compound & case & functional & result \\
\hline
[AsO2(OH)]²⁻ dianion in the aqueous phase & three-coordinate pyramidal, singlet & ωB97M-V/SMD//B3LYP-D4 with no outer waters & highest occupied orbital eigenvalue εH -7.696 eV; LUMO level (possibly a diffuse orbital) 1.669 eV; continuum solvation free energy ΔG_solv -1030.5 kJ mol⁻¹; electric dipole moment with respect to the center of mass 8.07 D \\
[CuF2(H2O)4] species in an aqueous medium & six-coordinate octahedral, total spin 1/2 & ωB97M-V/SMD//B3LYP-D4 with no outer waters & highest occupied orbital eigenvalue εH -10.465 eV; LUMO level (possibly a diffuse orbital) 0.035 eV; continuum solvation free energy ΔG_solv -148.1 kJ mol⁻¹; molecular dipole moment 4.10 D \\
dication [Fe(C6H5N3)(H2O)5]²⁺ in water & octahedral, quintet, ligand bound by 1 ring N, protonated at ring N; ligand, in any protonation state: benzotriazole & ωB97M-V/SMD//B3LYP-D4 with no outer waters & highest occupied orbital eigenvalue εH -8.936 eV; LUMO level (possibly a diffuse orbital) 0.171 eV; continuum solvation free energy ΔG_solv -791.6 kJ mol⁻¹; electric dipole moment with respect to the center of mass 10.18 D \\
aqueous [Sn(NH3)4]²⁺ & distorted seesaw, singlet & ωB97M-V/SMD//B3LYP-D4 with no outer waters & highest occupied orbital eigenvalue εH -9.264 eV; LUMO level (possibly a diffuse orbital) 0.669 eV; continuum solvation free energy ΔG_solv -862.9 kJ mol⁻¹; electric dipole moment with respect to the center of mass 8.30 D \\
[TiO(C2O4)(OH)2]²⁻ dianion in the aqueous phase & distorted square pyramidal, singlet, ligand bound by 2 carboxyl O; ligand, in any protonation state: oxalate & ωB97M-V/SMD//B3LYP-D4 with no outer waters & highest occupied orbital eigenvalue εH -9.718 eV; LUMO level (possibly a diffuse orbital) 0.896 eV; continuum solvation free energy ΔG_solv -813.4 kJ mol⁻¹; electric dipole moment with respect to the center of mass 3.66 D \\
aqueous [Sc(C2H6O7P2)(H2O)5]⁺ ion & capped trigonal prismatic, singlet, ligand bound by 2 phosphoryl O, protonated at alcohol O and phosphoryl O ×2; ligand, in any protonation state: 1-hydroxyethane-1,1-diphosphonate & ωB97M-V/SMD//B3LYP-D4 with no outer waters & highest occupied orbital eigenvalue εH -10.078 eV; LUMO level (possibly a diffuse orbital) 0.398 eV; continuum solvation free energy ΔG_solv -505.5 kJ mol⁻¹; electric dipole moment with respect to the center of mass 27.97 D \\
dication [Ni(C3H10N2)(H2O)4]²⁺ in water & octahedral, triplet, ligand bound by 2 amine N; ligand, in any protonation state: 1,3-diaminopropane & ωB97M-V/SMD//B3LYP-D4 with no outer waters & highest occupied orbital eigenvalue εH -9.473 eV; LUMO level (possibly a diffuse orbital) 0.494 eV; continuum solvation free energy ΔG_solv -838.3 kJ mol⁻¹; electric dipole moment with respect to the center of mass 4.74 D \\
aqueous [Co(CH3S)(H2O)5]⁺ ion & octahedral, quartet, ligand bound by 1 thiol S; ligand, in any protonation state: methanethiolate & ωB97M-V/SMD//B3LYP-D4 with no outer waters & highest occupied orbital eigenvalue εH -8.013 eV; LUMO level (possibly a diffuse orbital) 0.493 eV; continuum solvation free energy ΔG_solv -319.2 kJ mol⁻¹; electric dipole moment with respect to the center of mass 9.37 D \\
aqueous [CrF5(H2O)]²⁻ & octahedral, quartet & ωB97M-V/SMD//B3LYP-D4 with no outer waters & highest occupied orbital eigenvalue εH -9.357 eV; LUMO level (possibly a diffuse orbital) 0.925 eV; continuum solvation free energy ΔG_solv -957.6 kJ mol⁻¹; electric dipole moment with respect to the center of mass 8.89 D \\
C2H3O3⁻(aq) & singlet, protonated at alcohol O; ligand, in any protonation state: glycolate & ωB97M-V/SMD//B3LYP-D4 with no outer waters & highest occupied orbital eigenvalue εH -9.663 eV; LUMO level (possibly a diffuse orbital) 1.121 eV; continuum solvation free energy ΔG_solv -275.6 kJ mol⁻¹; electric dipole moment with respect to the center of mass 4.49 D \\
aqueous [Cd(C2O4)(H2O)4] & octahedral, singlet, ligand bound by 2 carboxyl O; ligand, in any protonation state: oxalate & ωB97M-V/SMD//B3LYP-D4 with no outer waters & highest occupied orbital eigenvalue εH -9.617 eV; LUMO level (possibly a diffuse orbital) 0.412 eV; continuum solvation free energy ΔG_solv -345.0 kJ mol⁻¹; molecular dipole moment 26.51 D \\
dication [Sn(NH3)2(H2O)2]²⁺ in water & distorted seesaw, singlet & ωB97M-V/SMD//B3LYP-D4 with no outer waters & highest occupied orbital eigenvalue εH -9.950 eV; LUMO level (possibly a diffuse orbital) 0.578 eV; continuum solvation free energy ΔG_solv -905.9 kJ mol⁻¹; electric dipole moment with respect to the center of mass 6.44 D \\
aqueous [Ni(SO4)(OH)(H2O)4]⁻ ion & octahedral, triplet, ligand bound by 1 sulfuryl O; ligand, in any protonation state: sulfate & ωB97M-V/SMD//B3LYP-D4 with no outer waters & highest occupied orbital eigenvalue εH -9.353 eV; LUMO level (possibly a diffuse orbital) 0.677 eV; continuum solvation free energy ΔG_solv -388.7 kJ mol⁻¹; electric dipole moment with respect to the center of mass 13.50 D \\
dication [Hg(NH3)6]²⁺ in water & oct., spin mult. 1 & ωB97M-V/SMD//B3LYP-D4 with no outer waters & highest occupied orbital eigenvalue εH -9.411 eV; LUMO level (possibly a diffuse orbital) 0.461 eV; continuum solvation free energy ΔG_solv -729.2 kJ mol⁻¹; electric dipole moment with respect to the center of mass 0.01 D \\
[MoCl4(H2O)2] species in an aqueous medium & distorted octahedral, triplet & ωB97M-V/SMD//B3LYP-D4 with no outer waters & highest occupied orbital eigenvalue εH -9.296 eV; LUMO level (possibly a diffuse orbital) -2.220 eV; continuum solvation free energy ΔG_solv -103.8 kJ mol⁻¹; molecular dipole moment 12.79 D \\
aqueous [Mn(C5H7O2)(H2O)4]⁺ ion & octahedral, sextet, ligand bound by 2 carbonyl O; ligand, in any protonation state: acetylacetonate & ωB97M-V/SMD//B3LYP-D4 with no outer waters & highest occupied orbital eigenvalue εH -8.672 eV; LUMO level (possibly a diffuse orbital) 0.480 eV; continuum solvation free energy ΔG_solv -288.0 kJ mol⁻¹; electric dipole moment with respect to the center of mass 8.78 D \\
[GeCl3(OH)] species in an aqueous medium & tetrahedral configuration, multiplicity 1 & ωB97M-V/SMD//B3LYP-D4 with no outer waters & highest occupied orbital eigenvalue εH -11.720 eV; LUMO level (possibly a diffuse orbital) -0.159 eV; continuum solvation free energy ΔG_solv -21.8 kJ mol⁻¹; molecular dipole moment 2.33 D \\
dication [Ni(C2H7NO)(H2O)4]²⁺ in water & octahedral, triplet, ligand bound by 1 alcohol OH and 1 amine N, protonated at coordinated alcohol O; ligand, in any protonation state: ethanolamine & ωB97M-V/SMD//B3LYP-D4 with no outer waters & highest occupied orbital eigenvalue εH -10.187 eV; LUMO level (possibly a diffuse orbital) 0.456 eV; continuum solvation free energy ΔG_solv -862.9 kJ mol⁻¹; electric dipole moment with respect to the center of mass 2.81 D \\
aqueous [La(OH)4(H2O)]⁻ ion & distorted trigonal bipyramidal, singlet & ωB97M-V/SMD//B3LYP-D4 with no outer waters & highest occupied orbital eigenvalue εH -9.672 eV; LUMO level (possibly a diffuse orbital) 0.587 eV; continuum solvation free energy ΔG_solv -398.2 kJ mol⁻¹; electric dipole moment with respect to the center of mass 6.91 D \\
aqueous [BiF2(OH)(H2O)2] & distorted square pyramidal, singlet & ωB97M-V/SMD//B3LYP-D4 with no outer waters & highest occupied orbital eigenvalue εH -10.552 eV; LUMO level (possibly a diffuse orbital) 0.797 eV; continuum solvation free energy ΔG_solv -190.2 kJ mol⁻¹; molecular dipole moment 14.67 D \\
aqueous [NbO(C5H7O2)(OH)2(H2O)] & distorted octahedral, singlet, ligand bound by 2 carbonyl O; ligand, in any protonation state: acetylacetonate & ωB97M-V/SMD//B3LYP-D4 with no outer waters & highest occupied orbital eigenvalue εH -9.220 eV; LUMO level (possibly a diffuse orbital) 0.202 eV; continuum solvation free energy ΔG_solv -118.3 kJ mol⁻¹; molecular dipole moment 12.55 D \\
aqueous [Cu(C2H3N3)(OH)] & linear, singlet, ligand bound by 1 ring N, protonated at ring N; ligand, in any protonation state: 1,2,4-triazole & ωB97M-V/SMD//B3LYP-D4 with no outer waters & highest occupied orbital eigenvalue εH -8.949 eV; LUMO level (possibly a diffuse orbital) 0.840 eV; continuum solvation free energy ΔG_solv -107.2 kJ mol⁻¹; molecular dipole moment 11.08 D \\
aqueous [Cu(C2H4NO2)(H2O)3]⁺ & square pyramidal, doublet, ligand bound by 1 O on N and 1 carbonyl O, protonated at amide N; ligand, in any protonation state: acetohydroxamate & ωB97M-V/SMD//B3LYP-D4 with no outer waters & highest occupied orbital eigenvalue εH -9.008 eV; LUMO level (possibly a diffuse orbital) -0.591 eV; continuum solvation free energy ΔG_solv -296.7 kJ mol⁻¹; electric dipole moment with respect to the center of mass 5.50 D \\
aqueous [TeO2F(OH)3]²⁻ & octahedral, singlet & ωB97M-V/SMD//B3LYP-D4 with no outer waters & highest occupied orbital eigenvalue εH -9.904 eV; LUMO level (possibly a diffuse orbital) 0.323 eV; continuum solvation free energy ΔG_solv -938.6 kJ mol⁻¹; electric dipole moment with respect to the center of mass 6.13 D \\